| crystal | symmetry | case | theory | result |
|---|---|---|---|---|
| Ba2IrTaO6 | Fm-3m | T = 300 K | r²SCAN | lattice thermal conductivity 10 W/(m·K); isotopically pure lattice thermal conductivity 10 W/(m·K); lattice thermal conductivity κL for 100 nm grains 7.2 W/(m·K); lattice thermal diffusivity (D_lat) 4.2 mm²/s; isochoric heat capacity Cv 2.49 MJ/(m³ K); mode-heat-capacity-weighted average anharmonic linewidth as a percentage of frequency 1.3 |
| CuGaGeS4 | I-4 | - | r²SCAN | phonon free energy Fph(50 K) 42 meV atom⁻¹; phonon free energy Fph(100 K) 39 meV atom⁻¹; phonon free energy Fph(200 K) 23 meV atom⁻¹; phonon free energy Fph(298 K) -1 meV atom⁻¹; phonon free energy Fph(600 K) -118 meV atom⁻¹; phonon free energy Fph(1000 K) -332 meV atom⁻¹ |